compound, space group, system, functional, remark, result
Ga₂Al₂NP₃(010), "Cm, #8", d_slab = 7.3 Å, r²SCAN, -, electron affinity 3.83 eV
VW₈(100), "I4/mmm, #139", d_slab = 4.7 Å, r2SCAN+rVV10, -, density of states within about 0.2 eV of the Fermi level 0.801 states/eV per atom
SrAl₂TiO₆(001), "C2/c, #15", d_slab = 8.3 Å, HSE, -, electron affinity 2.81 eV
Cs₂SrZn₂S₄(010), "C2/m, #12", d_slab = 8.1 Å, HSE, -, computed smallest direct gap 2.527 eV
SrSiV₂O₈(101̄0), "P3̄, #147", d_slab = 9.2 Å, HISS, -, computed band gap 5.37 eV
Ba₂Cu₄GeSb₃, "P4̄m2, #115", "neutral V_Cu center (site 1 of 3), supercell of 30 atoms", HSE12, -, density of states within about 0.4 eV of the Fermi level 0.303 states/eV per atom
Pb₄Sn₂Se₃Te₃, "P1, #1", "neutral V_Pb center (site 4 of 4), supercell of 24 atoms", GGA-PBEsol, -, computed widest gap near the Fermi level 0.281 eV; computed gap between filled and empty levels 0.000 eV
Ce₃SnS₈, "Pm3̄m, #221", -, GGA-PBEsol, -, density of states within about 0.4 eV of the Fermi level 0.672 states/eV per atom
InAlSe3, R3m, "sheet, 1 layer", rVV10, -, cleavage energy 0.37 J/m²
RuTlF₆, "R3̄, #148", "Ti_Ru center, 1-in-4 replacement", PBEsol+DMFT, -, largest lasting moment of a d shell in the paramagnet 2.653 μB; largest instantaneous moment of a d shell 2.864 μB
orthorhombic Cu₂GeSe₃, "Imm2, #44", "Sb_Se center (next to 3 Cu and 1 Ge), 1-in-15 replacement", GGA-PBEsol, doubtful: it relaxed to a cell whose proportions differ from the given one's by over 8%, substitution energy 1.21 eV
orthorhombic perovskite NaFeF₃(100), -, d_slab = 11.3 Å, GGA-PBEsol, -, surface energy 0.46 J/m²